Task: estimate the DFT-LDA result for ZnPS3 [C2/m, #12].
Answer: CBM effective mass 0.27 m₀

Task: estimate the PW91 result for LaYO2H2 [P4/nmm, #129].
Answer: CBM effective mass 0.84 m₀

Q: What does GGA-PBEsol give for Sr4Hf2ZrTiO12 [P4/m, #83] (remark: doubtful)?
A: The CBM effective mass is 0.74 m₀.

Task: estimate the rev-vdW-DF2 result for GeSb2Se4 [R3m, #160] (remark: doubtful: the gap is so narrow that the bands may be inverted).
Answer: CBM effective mass 0.16 m₀

Task: estimate the GFN1-xTB (tight binding) result for Zr2SnPtS8 [C2/m] (remark: doubtful: it relaxed to a cell whose proportions differ from the given one's by over 8%).
Answer: CBM effective mass 0.79 m₀

Q: What does WC give for Pt3ZnSO5 [Pm, #6]?
A: The CBM effective mass is 0.59 m₀.

Task: estimate the r²SCAN result for SrCaTiSnO6 [Pmmm] (remark: doubtful).
Answer: CBM effective mass 1.86 m₀

Q: What does GLLB-SC give for W2SeTe3 [Pmm2, #25]?
A: The CBM effective mass is 0.51 m₀.

Task: estimate the DFT-LDA result for InGaSe2 [P6_3mc, #186] (remark: doubtful: the gap is so narrow that the bands may be inverted).
Answer: CBM effective mass 0.06 m₀

Task: estimate the RPBE+D3 result for Si2Se3S [Cm, #8].
Answer: CBM effective mass 0.67 m₀

Q: What does GGA-PBE give for Al4B2P5N [P1]?
A: The CBM effective mass is 0.47 m₀.

Q: What does r²SCAN give for ScAlB2N4 [P3m1]?
A: The CBM effective mass is 1.20 m₀.

Q: What does rev-vdW-DF2 give for a two-dimensional (2D) nanosheet of BN [P-6m2, #187] (4 layers)?
A: The CBM effective mass is 0.53 m₀.

Q: What does r²SCAN+rVV10 give for ScGa2AlO6 [R3, #146]?
A: The CBM effective mass is 0.37 m₀.

Q: What does r²SCAN give for CsRbAl2As2O7 [Imm2]?
A: The CBM effective mass is 1.10 m₀.

Q: What does GLLB-SC give for a sheet of Ge2SSe [Pmc21] (4 layers) (remark: doubtful)?
A: The CBM effective mass is 1.87 m₀.